When the Ti-Co-In-Al compound Ti2Co4InAl (P4/mmm, tetragonal) is calculated with OFR2, the density of states within about 0.2 eV of the Fermi level is 0.374 states/eV per atom, the spin polarisation near the Fermi level is 92.94 % and the largest spin moment on one atom is 0.736 μB.
When bismuth ruthenium iron oxide (Bi2RuFeO6) (C2/m, monoclinic) is calculated with hybrid DFT (HSE06), the calculated band gap is 0.0 eV.
We ran BEEF-vdW on Ag3SbO4 (C2/c, monoclinic) and found that its density of states within about 0.4 eV of the Fermi level is 0.274 states/eV per atom.
We ran hybrid DFT (HSE06) on potassium manganese bromide (K2MnBr4) (I4/mmm, tetragonal) (remark: not the ground state) and found that its bulk modulus is 18 GPa.
We ran DFT-PBEsol on Sc4Rh8Zn2AlGa (I4/mmm, tetragonal) and found that its density of states within about 0.4 eV of the Fermi level is 0.326 states/eV per atom.
When tetragonal BaTiO3 (P4mm, tetragonal) (shear strain of +3.6% between the [100] and [001] directions) is calculated with WC, the calculated smallest direct gap is 2.356 eV. In experiments on unstrained BaTiO3 (tetragonal, P4mm), the smallest direct gap is 3.05 eV (single crystal, 298 K, from k^2 extrapolation, optical absorption edge).
We ran PET-OMat-S (machine-learned potential) on the Au-Cu-In compound Au3CuIn2 (P3m1, trigonal) and found that its shear modulus (Hill average) is 9.96 GPa, its Young's modulus (Hill average) is 28.51 GPa, its elastic constant C11 is 72.65 GPa, its elastic constant C12 is 69.23 GPa, its elastic constant C13 is 92.27 GPa and its elastic constant C33 is 136.9 GPa.
We ran SevenNet-0 (machine-learned potential) on RuNiAl2 (P4/mmm) and found that its elastic constant C44 is 59.20 GPa, its Poisson's ratio (Hill average) is 0.394, its longitudinal speed of sound in a polycrystal is 6.464 km/s, its transverse speed of sound in a polycrystal is 2.699 km/s and its elastic Debye temperature is 387.0 K.